Relaxed structures from a DFT study of interstitial H in amorphous In-Ga-Sn-Zn oxide (In:Ga:Sn:Zn = 2:1:1:2)

They can include metastable forms and reference structures, such as a clean host or a free molecule. Learned potentials proposed many of the starting structures, and made any amorphous part.

A periodic cell (Ga10In20O85Sn10Zn20), relaxed in r2SCAN:
145
Lattice="12.2113 0 0 0 12.2113 0 0 0 12.2113" pbc="T T T"
O 0.402 10.898 0.032
O 10.169 0.297 0.119
O 2.006 8.184 0.127
O 4.872 8.256 0.195
Sn 6.262 9.711 0.246
Zn 10.633 2.382 0.293
O 1.345 5.665 0.475
In 5.905 6.372 0.528
Zn 8.235 0.335 0.568
O 4.895 2.261 0.578
Sn 1.302 0.312 0.762
Zn 6.863 3.108 0.822
In 10.535 10.518 0.943
O 8.042 10.679 1.01
O 5.404 11.382 1.194
Ga 2.587 6.865 1.388
O 8.37 2.062 1.452
O 9.102 7.442 1.466
O 11.892 8.873 1.53
Zn 1.556 9.594 1.482
In 9.191 5.252 1.597
O 11.425 3.414 1.729
O 6.917 4.867 1.748
Ga 0.346 4.894 1.92
O 4.281 6.292 1.913
O 6.654 8.549 1.915
O 2.306 11.309 2.14
In 3.799 2.597 2.409
O 0.198 0.531 2.463
O 1.857 3.366 2.505
O 11.034 5.851 2.559
O 2.778 8.47 2.688
Zn 4.15 11.325 2.711
O 1.512 6.111 2.842
In 10.64 7.958 2.931
In 4.928 7.988 3.044
O 9.901 10.189 3.008
In 7.424 10.252 2.998
In 12.166 2.424 3.427
O 4.303 0.892 3.538
Sn 8.473 2.128 3.486
O 6.491 2.549 3.544
O 8.052 0.034 3.612
O 8.889 4.131 3.568
O 5.206 9.993 3.63
O 4.25 4.015 3.82
In 6.216 4.726 3.828
Ga 1.683 7.641 3.919
O 10.273 1.449 4.067
In 1.256 11.906 4.156
In 2.316 4.663 4.309
O 6.267 6.801 4.272
O 9.491 7.022 4.417
O 0.102 8.348 4.394
Sn 9.88 11.653 4.411
O 0.124 4.224 4.542
O 1.394 1.703 4.826
In 10.457 5.134 4.771
O 7.666 9.367 4.846
Ga 7.848 7.567 4.935
Sn 5.712 1.31 4.96
O 2.826 6.7 4.961
O 2.704 10.879 5.117
O 11.672 11.334 5.192
Zn 4.594 10.307 5.401
O 7.709 1.781 5.759
O 5.876 11.717 5.894
O 6.182 4.399 5.971
O 9.044 11.302 6.231
O 2.441 4.027 6.378
In 12.14 8.217 6.448
O 4.668 1.945 6.543
O 11.423 6.18 6.464
Zn 7.396 10.215 6.541
O 9.421 4.448 6.573
Zn 3.296 7.429 6.634
Zn 7.698 3.548 6.727
O 7.861 7.204 6.748
Sn 1.576 2.197 6.771
O 3.791 9.266 6.845
Zn 6.349 6.093 6.919
Zn 4.405 3.909 6.969
Ga 2.388 10.76 6.95
O 1.313 0.221 7.052
Ga 8.51 0.662 7.066
Zn 0.768 5.151 7.057
O 4.461 6.119 7.344
O 0.816 9.882 7.395
In 11.587 11.564 7.357
O 10.24 1.141 7.455
O 1.486 7.075 7.509
O 0.117 3.349 7.635
O 10.484 8.561 7.582
Zn 5.297 0.43 7.66
In 9.647 6.561 7.673
In 10.259 3.156 8.127
O 3.777 11.491 8.16
O 6.7 9.771 8.257
O 7.179 0.354 8.361
O 8.081 3.066 8.645
Zn 4.633 9.651 8.616
O 2.296 2.185 8.687
O 4.614 4.056 8.958
O 6.743 6.027 8.968
Ga 1.611 7.882 9.138
O 10.47 10.957 9.085
O 9.872 5.066 9.25
Zn 7.095 8.057 9.241
Sn 4.679 6.054 9.354
Ga 10.494 9.097 9.4
In 2.769 0.38 9.581
O 9.136 7.742 9.568
O 5.003 7.998 9.607
O 2.584 9.39 9.674
O 0.751 12.008 9.662
Zn 7.188 1.769 9.784
Zn 7.002 11.011 9.755
O 10.88 2.272 10.007
In 0.767 2.687 10.011
O 2.64 6.487 9.967
O 0.065 8.486 9.992
O 4.745 1.382 10.069
In 7.907 4.714 10.123
O 0.298 4.716 10.256
In 11.062 0.227 10.455
Zn 0.981 10.246 10.451
Sn 4.571 3.308 10.816
O 5.265 10.704 10.806
Ga 10.82 5.077 10.854
Ga 1.92 5.182 11.047
O 7.475 9.052 11.03
O 6.654 3.284 11.07
O 2.596 3.475 11.123
Zn 3.606 8.551 11.074
O 7.09 0.399 11.196
O 4.718 5.326 11.316
O 10.247 9.393 11.412
O 2.964 0.221 11.746
O 7.716 6.21 11.652
O 10.786 6.662 11.703
Sn 9.02 7.793 11.679
Sn 5.049 0.296 11.791
O 0.356 1.659 11.868
O 9.636 4.112 11.952
Zn 0.012 7.892 12.004
